Simulation summary

## In2GaSbAs4 (I-42m, No. 121)
DFT (r2SCAN) results
near-Fermi-level density of states (DOS, window half-width ≈ 0.2 eV): 0.233 states/eV per atom